DFT results

Task: estimate the PBEsol + defect scattering theory result for a chlorine dopant on a silicon site (Cl_Si) in CoSi₂ (cobalt disilicide) in Fm-3m (remark: not checked against measurements).
Answer: specific residual resistivity (dilute limit) 10.2 μΩ cm per at.%